DFT results

| formula | symmetry | theory | position of the strongest infrared absorption band [1/cm] | maximum IR mode intensity [km/mol] | sum of IR intensities [km/mol] | highest polar LO phonon frequency [1/cm] |
|---|---|---|---|---|---|---|
| Mg14CoFeO16 | P4/mmm | r2SCAN+U and HSE06 | 390 | 9832 | 19216 | 704 |
| monoclinic Sr$_{2}$CrNbO$_{6}$ | C2/m | r2SCAN+U and HSE06 | 322 | 2060 | 13526 | 788 |
| rhombohedral CaZn$_{2}$TeO$_{6}$ | R3 | DFT-r2SCAN | 417 | 1538 | 6350 | 733 |
| Pr(HCO2)3 | R3m | DFT-r2SCAN | 1597 | 4124 | 7284 | 3035 |
| orthorhombic Nd$_{3}$GaO$_{6}$ | Cmc2$_{1}$ | DFT-r2SCAN | 307 | 1360 | 7708 | 658 |
| tetragonal MgZnSe$_{2}$ | I-42d | r2SCAN+rVV10 and r2SCAN | 288 | 419 | 915 | 329 |
| tetragonal Cs$_{4}$K$_{2}$CuSi$_{2}$O$_{8}$ | P4$_{2}$/mnm | r2SCAN and HSE06 | 890 | 1808 | 7053 | 956 |
| orthorhombic AgScZrS$_{4}$ | Imma | DFT-r2SCAN | 152 | 1147 | 4777 | 368 |